Simulation summary

r2SCAN+SOC gives a (100) slab of Pd<sub>5</sub>Se (palladium selenide) [C2/m] (11.5 Å film) an electron work function of 4.71 eV.
GGA-PBEsol gives the (110) surface of WCr [Pm-3m] (4.2 Å film) an electron work function of 4.71 eV.
GGA-PBEsol gives a (110) slab of Rh-Pd-Zn-Al compound RhPdZnAl [P4mm] (6.4 Å film) an electron work function of 4.82 eV.
r²SCAN gives a (10-11) slab of Ag-Al compound Ag<sub>5</sub>Al<sub>2</sub> [R-3m] (10.0 Å film) (remark: doubtful: the cells may differ in a second way, such as a distortion that only some of them made, so their differences needn't come from the stated change) an electron work function of 4.25 eV.
vdW-DF2 predicts that a (100) slab of Ni-Au compound Ni<sub>4</sub>Au<sub>3</sub> [I4/mmm] (6.9 Å film) has an electron work function of 4.71 eV.
HISS gives the (110) surface of Mg3ZnAl [C2/m] (16.7 Å film) an electron work function of 3.80 eV.
GGA-PBEsol gives a (0001) slab of Cr-Pt compound CrPt<sub>3</sub> [P6<sub>3</sub>/mmc] (11.2 Å film) an electron work function of 5.41 eV.
r2SCAN+SOC predicts that a (001) slab of Zr<sub>4</sub>NbC<sub>4</sub> (zirconium niobium carbide) [I4/m] (9.3 Å film) has an electron work function of 3.42 eV.
GGA-PBEsol gives a (010) slab of W-Ir-Co compound WIrCo<sub>2</sub> [Cmcm] (8.9 Å film) an electron work function of 5.16 eV.
r²SCAN predicts that a (11-20)-oriented slab of Ru-Cu compound RuCu (about 8 Å thick, with Ir for the outermost Ru) has an electron work function of 4.72 eV.
r²SCAN predicts that a (10-10) slab of Sr-Mg-Au-Ga compound SrMgAu<sub>2</sub>Ga<sub>2</sub> [P-3m1] (3.9 Å film) has an electron work function of 3.78 eV.
r²SCAN gives a (100) slab of Mn-Co-Ni compound MnCo<sub>4</sub>Ni<sub>4</sub> [I4/mmm] (3.7 Å film) an electron work function of 4.25 eV.